{"formula": "a Si dangling bond (backed by three O) with added SH near the interface of SiO2 on Si(001)", "case": "3.1 Å into the amorphous SiO2 from interface 1", "xc": "r2SCAN", "remark": "one site in one model; the site was built around H, so may be tight; a lower structure may be missing; not checked against measurements", "passivation reaction energy (negative if exothermic) exchanging atoms with orthorhombic S8 and H2 molecules (Fermi level at mid-gap of Si) [eV]": -2.75, "passivation reaction energy (negative if exothermic) from H2S, releasing 1/2 H2 (Fermi level at mid-gap of Si) [eV]": -2.47}
{"formula": "a Si dangling bond (backed by two Ge and one Si) with added SH near the interface of HfO2/SiO2 on Si0.75Ge0.25(001) strained to Si", "case": "0.6 Å into the Si0.75Ge0.25 from interface 4, the lower (001) face of Si0.75Ge0.25 against SiO2", "xc": "HISS", "remark": "one site in one model; the site was built around H, so may be tight; a lower structure may be missing; not checked against measurements", "passivation reaction energy (negative if exothermic) exchanging atoms with orthorhombic S8 and H2 molecules (Fermi level at mid-gap of Si0.75Ge0.25) [eV]": -0.97, "passivation reaction energy (negative if exothermic) from H2S, releasing 1/2 H2 (Fermi level at mid-gap of Si0.75Ge0.25) [eV]": -0.47}